With r2SCAN+rVV10, we obtain for a neutral Ge vacancy defect in CdGe2I6 (P-31m, trigonal) (Ge-rich) an energy of formation of 1.69 eV. Calculations on a neutral Zn vacancy defect in CdZn3S4 (P-43m, cubic) (Zn-rich) with r²SCAN yield an energy of formation of 4.63 eV. Calculations on a neutral O vacancy in Na2Ni2B12O21 (C2/c) (O-rich) with r²SCAN yield an energy of formation of 5.84 eV. Calculations on a neutral Zn vacancy defect in AgZn2GaS4 (I-42m, tetragonal) (Zn-rich) with r²SCAN yield an energy of formation of 4.01 eV. With r2SCAN+U, we obtain for a neutral Zn vacancy defect in ZnMo2O4 (Fd-3m, cubic) (Zn-rich) an energy of formation of 3.33 eV. Calculations on a neutral C vacancy defect in ErTa3C4 (Cmmm, orthorhombic) (C-rich) with r²SCAN yield an energy of formation of 0.56 eV. Calculations on a neutral Hf vacancy in Rb2Ag2HfSe4 (C222) (Hf-rich) with r2SCAN+rVV10 yield an energy of formation of 6.59 eV. Calculations on a neutral Ba vacancy defect in BaPt3Ga2 (P6/mmm, hexagonal) (Ba-rich) with r²SCAN yield an energy of formation of 2.76 eV.